Simulation summary

With DFT-LDA, we obtain for a sheet of MoTe2 (space group P21/m) (2 layers) a density of states within about 0.2 eV of the Fermi level of 0.330 states/eV per atom.

With AM05, we obtain for a N-on-O substitution (NO) (2-fold site) in orthorhombic titanium(IV) oxide (space group Pnma) (x_N = 12.5%) a calculated widest gap near the Fermi level of 1.371 eV and a calculated gap between filled and empty levels of 0.000 eV. In the lab, undoped TiO2 (anatase, I41/amd) shows a band gap of 3.2 eV.

Calculations on trigonal Hf2Sn3S5Se5 (space group P3m1) with PET-OMat-S+D3(BJ) (machine-learned potential) yield a volume of 24 Å³ per atom.

With r2SCAN meta-GGA, we obtain for trigonal Cd2SeTe (space group P3m1) a lattice constant a of 4.491 Å and a lattice constant c of 21.98 Å.

With r2SCAN meta-GGA, we obtain for a Ga-on-Al substitution (GaAl) in D019 yttrium trialuminide (1 out of 18) (remark: doubtful: it includes the strain energy of another functional's geometry) a substitution energy of -0.2 eV.

With r2SCAN meta-GGA, we obtain for a Ge-on-Sn substitution (GeSn) in cubic SnSe2O6 (space group Pa-3) (1 out of 4) a lattice constant a of 8.125 Å and a mean distance from the doped site to its 6 nearest neighbours of 1.893 Å.

Calculations on a B-on-Ge substitution (BGe) (site 5 of 6) in orthorhombic Ge3Si3C2 (space group Pmm2) (x_B = 8.33%) with DFT (PBEsol) yield a lattice constant a of 3.417 Å, a lattice constant b of 3.491 Å, a lattice constant c of 20.11 Å, a mean distance from the doped site to its 4 nearest neighbours of 2.023 Å and a change in volume per atom of -3.423 %.

Calculations on trigonal In3Al3P3Sb2As (space group P31m) with DFT (PBE) yield a bulk modulus of 55 GPa.

With r2SCAN meta-GGA, we obtain for a neutral N vacancy (site 1 of 3) in Hf4TiC2N3 (space group Cm) (30-atom cell) a mean outward shift of the defect site's first shell of neighbours of 0.051 Å and a largest shift of a host atom of 0.077 Å.

Calculations on the (110) surface of zinc-blende GaP (space group F-43m) (9.6 Å film) with PBE+D3 (remark: doubtful: it includes the strain energy of another functional's geometry) yield a surface energy of 1.0 J/m². Measurements on it find a surface energy of 0.94 J/m² ((110) face, fracture energy, fracture experiments).

Calculations on a Br-on-Se substitution (BrSe) (site 2 of 2) in rhombohedral HfSSe (space group R3m) (1 out of 8) with RPBE (remark: doubtful: it includes the strain energy of another functional's geometry) yield a substitution energy of 0.1 eV.

Calculations on orthorhombic Ru3NiPt2Al6 (space group Cmmm) with MACE-MPA-0 (machine-learned potential) yield a formation energy of -0.8 eV per atom.